Crystal	Space group	Case	Method	Result
GaNbO4	C2/m	Co on Ga's site	r2SCAN, against HSE06's band edges	defect's donor level, below the conduction-band bottom 3.47 eV; defect's acceptor level, above the valence-band top 3.13 eV; defect's deepest level, from the nearer band edge 1.99 eV
Fe8Ni	I4/mmm	(101) surface	r²SCAN	work function 4.00 eV